Simulation summary

FrCuO (space group Cmcm), (100) surface, 12.2 Å film | HISS+SOC (remark: doubtful: it includes the strain energy of another functional's geometry) | surface energy σ: 0.19 J m-2
MoW$_{2}$VSi$_{8}$ (space group P4/mmm), Sb$_{Si}$ defect (next to 5 Si, 4 V and 1 W), 1 out of 32 | vdW-DF3-opt1 | density of electronic states g(E) within roughly 0.4 eV on either side of the Fermi level: 0.223 states/eV per atom
SnRh$_{5}$ (space group Cmmm), (010) surface plane, 11.6 Å thick layer | r²SCAN+SOC | work function Φ: 4.87 eV
BeCs$_{4}$AsP (space group R3m) | DFT-HSE06 | D$_{calc}$: 3.625 g cm⁻³ | average nearest-neighbour interatomic distance: 2.948 Å | unit-cell edge length a: 6.167 Å | c-axis length: 26.97 Å | mean nearest-neighbor distance d$_{NN}$(P): 1.983 Å | mean nearest-neighbor distance d$_{NN}$(As): 2.088 Å
monazite-type CaSeO4 (space group P21/c), F substituting for O (site 4 of 4), 1 in 16 | DFT-HSE06 | unit-cell edge length a: 6.829 Å | lattice constant b: 7.221 Å | c-axis length: 8.223 Å | mean shortest interatomic distance from the doping site: 2.224 Å | relative change in volume per atom: 1.584 %
RhTa$_{8}$ (space group I4/mmm) | DFT-HSE06 | calculated electronic band gap: 0.00 eV
Pb$_{2}$AlZr$_{5}$ (space group C2/c) | DFT-PBEsol | density of electronic states g(E) within roughly 0.4 eV on either side of the Fermi level: 0.958 states/eV per atom
Ga$_{2}$InAs$_{2}$Sb (space group I$\bar{4}$m2) | HSE12 | calculated electronic band gap: 0.67 eV
AlInO$_{3}$ (space group Pnma), (100) surface plane, 7.9 Å thick layer | HISS+SOC | E$_{vac}$ − E$_{CBM}$: 4.14 eV
PdCs$_{2}$Sb$_{2}$ (space group C2/c) | DFT (LDA) | calculated largest gap near E$_{F}$: 0.806 eV | calculated occupied-unoccupied gap: 0.806 eV
Ca2AgAu3Ge2S4Se4 (space group P2) | PET-MAD-S 1.6 (machine-learned potential) | formation energy: -0.74 eV per atom
Pt2PdNi6 (space group P42/mnm), (100) surface, 11.5 Å film | DFT-PBEsol | work function Φ: 4.88 eV